Calculated properties

- Sc2CdSnO6 (space group R3, no. 146), neutral tin antisite on the cadmium site (Sn_Cd), 40-atom cell: LMBJ (remark: doubtful) computed maximum bandgap in the neighbourhood of the Fermi energy 2.533 eV
- YPt2Al3 (space group P6/mmm, no. 191), cadmium incorporated on the aluminum sublattice (Cd_Al), 1 in 18: r²SCAN electronic DOS in a window of about ±0.4 eV centered on the Fermi energy 0.375 states/eV per atom
- Sc5Bi (space group Cmmm, no. 65), (010) surface, 13.9 Å film: HSE electronic DOS in a window of about ±0.2 eV centered on the Fermi energy 1.438 states/eV per atom
- Sc2AsSe (space group P6_3/mmc, no. 194), vanadium incorporated on the scandium sublattice, 1 in 16: r²SCAN electronic DOS in a window of about ±0.4 eV centered on the Fermi energy 0.407 states/eV per atom, spin polarization near EF -3.87 %, net spin magnetization integrated over the cell 2.205 Bohr magnetons, maximum site-projected spin moment 2.420 Bohr magnetons